According to PBEsol, LuGa3O6 in Cm, #8 has a ρ of 6.800 g/cm³, an average nearest-neighbor distance of 1.892 Å, a unit cell dimension a of 12.65 Å, a b-axis lattice constant of 3.177 Å, a c-axis lattice parameter of 5.983 Å and a cell angle beta (conventional cell) of 102.8 degrees.

According to PBE, Hf3NbO8 in Amm2, #38 has a ρ of 9.410 g/cm³, an average nearest-neighbor distance of 2.051 Å, a unit cell dimension a of 3.585 Å, a b-axis lattice constant of 7.164 Å, a c-axis lattice parameter of 10.39 Å and a mean bond length between the Nb site and its 4 nearest neighbours of 2.037 Å.